DFT results

Formula, Case, Functional, Metastable transition level above valence band (-1/-2) [eV], Metastable transition level below conduction band (-1/-2) [eV]
monoclinic HfO₂, zirconium–calcium defect pair (Zr(Hf)–Ca(Hf)), HSE, 0.87, 4.82